First-principles data

Ni1 Pd1 V4 [Cmmm], (001) plane strained biaxially by +1.5% by GGA-PBEsol -> lowest zone-center optical phonon frequency (negative if imaginary) 80.24 cm^-1
Ca1 Mg1 O8 Ti4 [Amm2] by GGA-PBEsol -> B0 200 GPa
Ga1 Ge1 Mn1 [P4/nmm], (100) plane strained biaxially by -3.6% by GGA-PBEsol -> magnetization M 0.52 Bohr magnetons per atom; vs observed: unstrained Ga1 Ge1 Mn1 (Cu2Sb type, P4/nmm): saturation moment per atom 0.553 μB
Fe3 Ge1 [Fm-3m], under uniaxial strain of +1.2% in the [111] direction by r²SCAN -> lowest zone-center optical phonon frequency (negative if imaginary) 184.1 cm^-1